Calculated properties

anatase hafnium(IV) oxide (space group I41/amd, #141), for T = 300 K by r²SCAN -> κL ∥ a (within one 100 nm grain) 14 W/mK, lattice thermal conductivity along the b axis within a single 100 nm grain 14 W/mK, intragrain lattice thermal conductivity along c for a grain size of 100 nm 5.7 W/mK
cesium cerium sulfide (CsCeS2) (space group R-3m, #166) by r2SCAN+rVV10 and HSE06 -> highest infrared-active longitudinal optical mode frequency 283 cm⁻¹